DFT results

With BLYP, we obtain for Sc4CS3 (Cmmm) a near-Fermi-level density of states (DOS, window half-width ≈ 0.4 eV) of 0.375 states/eV per atom.
Calculations on Sn3Si5 (Pmm2) with WC yield a calculated energy gap between occupied and unoccupied states of 0.000 eV.
With DFT-HSE06, we obtain for the (11-20) La2Ni3Ge surface (P-6m2) (8.2 Å film) (remark: doubtful: it includes the strain energy of another functional's geometry) a surface energy per unit area of 1.31 J/m².
With rev-vdW-DF2, we obtain for a 2D sheet of BiSbS2I2 (Pmn2_1) (2 layers) a cleaving energy of 0.42 J/m².
Calculations on the (100) Nb2Fe surface (I4/mmm) (7.8 Å film) with r2SCAN+rVV10 (remark: doubtful: it includes the strain energy of another functional's geometry) yield a surface energy per unit area of 2.83 J/m².
Calculations on the (11-20) CoNiCu3 surface (R3m) (5.0 Å film) with HISS (remark: doubtful: it includes the strain energy of another functional's geometry) yield a surface energy per unit area of 1.37 J/m².
Calculations on the (010) surface of BaAgSbSe3 (P21/m) (12.7 Å film) with HISS+SOC yield an E_vac − E_CBM of 3.27 eV.
With DFT-PBEsol, we obtain for SrIrO3 (P63mc) a volume per atom of 13.7 A^3/atom.
Calculations on substitutional I on the S site (next to 4 Cd) in ordered Cd0.5Hg0.5S (P3m1) (1 in 16) with DFT-r2SCAN yield a substitution energy of 1.02 eV.
With r2SCAN+D4, we obtain for a 2D sheet of In2S2Se (R-3m) (2 layers) (remark: doubtful: the cells may differ in a second way, such as a distortion that only some of them made, so their differences needn't come from the stated change) an electron band mass of 0.28 m0.
Calculations on BaPdSe2 (Cmcm) with optPBE-vdW yield an E_form of -1.21 eV/atom.
Calculations on the (11-20) In5N3P2 surface (R3m) (7.5 Å film) with DFT-HSE06 yield a calculated lowest direct band-gap energy E_dir of 1.129 eV.
With DFT-r2SCAN, we obtain for Mn2Ge (P-62m) (remark: without LO-TO splitting) a top zone-centre optical mode of 309 cm^-1.
Calculations on Mg4IrNiIn2 (P-6m2) with DFT (LDA) yield a near-Fermi-level density of states (DOS, window half-width ≈ 0.4 eV) of 0.478 states/eV per atom.
With DFT-HSE06, we obtain for Nb2VMo (F-43m) a near-Fermi-level density of states (DOS, window half-width ≈ 0.4 eV) of 0.961 states/eV per atom.
With DFT-HSE06, we obtain for the neutral Zn vacancy (site 3 of 3) in Zn6S2Se3Te (P-4m2) (24-atom cell) (remark: doubtful) a total magnetic moment per cell of 0.249 μB and a highest spin moment of any atom of 0.108 μB.
Calculations on RbCaCO3F (P-6m2) with SevenNet-0 (machine-learned potential) yield an arithmetic mean of the Voigt and Reuss shear moduli of 22.95 GPa, a polycrystalline Young's modulus (Hill) of 59.45 GPa, a C11 of 79.21 GPa, a C12 of 30.97 GPa, a C13 of 30.96 GPa and a C33 of 92.57 GPa.
With DFT (LDA), we obtain for FeIr2Rh (I4/mmm) a calculated VBM–CBM gap of 0.00 eV.
Calculations on the (100) Ba2TeH2 surface (I4/mmm) (13.0 Å film) with DFT (LDA) yield a calculated VBM–CBM gap of 0.64 eV.
Calculations on a (110) surface slab of MnCo2Al (about 10 Å thick, with Zn for the outermost Al) with DFT-HSE06 yield a calculated VBM–CBM gap of 0.00 eV.
Calculations on the (10-10) Mg6PtAg2 surface (P-3m1) (12.2 Å film) with DFT-PBEsol (remark: doubtful) yield a near-Fermi-level density of states (DOS, window half-width ≈ 0.2 eV) of 0.314 states/eV per atom.
Calculations on the (100) surface of BaPtPdIn2 (P4/nmm) (7.1 Å film) with WC (remark: doubtful: it includes the strain energy of another functional's geometry) yield a surface energy per unit area of 0.91 J/m².
Calculations on a neutral W antisite on the Pt site (site 2 of 5) in WRhPt14 (P4/mmm) (32-atom cell) with DFT-r2SCAN yield a mean outward NN displacement Δr around the defect of -0.061 Å and a maximum host-atom displacement of 0.064 Å.
With AM05, we obtain for WPd2Ag (P4/mmm) a near-Fermi-level density of states (DOS, window half-width ≈ 0.4 eV) of 0.538 states/eV per atom.
With DFT-r2SCAN, we obtain for the (110) MgScRhPd surface (F-43m) (8.9 Å film) a work function φ of 4.05 eV.
With DFT-HSE06, we obtain for the (110) surface of FeCr2Se4 (C2/m) (6.8 Å film) (remark: doubtful: the run may have ended in a false, metastable or unconverged electronic or spin state) a calculated VBM–CBM gap of 0.00 eV.
Calculations on the (100) K2CdCl4 surface (C2/m) (17.2 Å film) with MACE-MPA-0 (machine-learned potential) yield a surface energy per unit area of 0.20 J/m².
With DFT-PBEsol, we obtain for SrNiGe2 (R-3m) a calculated VBM–CBM gap of 0.00 eV.
Calculations on the (001) CuPdBiSe3 surface (P2_12_12_1) (20.0 Å film) with DFT-HSE06 yield a surface energy per unit area of 0.17 J/m².
Calculations on a 2D sheet of HfTaSe2Te2 (C2/m) (1 layer) with r2SCAN+D3(BJ)-ATM yield a cleaving energy of 0.31 J/m².
Calculations on the (0001) Sc2Pd2Sn surface (R-3m) (14.7 Å film) with DFT (LDA) yield a work function φ of 3.22 eV.
With DFT-HSE06, we obtain for the (010) YHOS surface (P2_1/m) (5.8 Å film) an E_vac − E_CBM of 1.79 eV.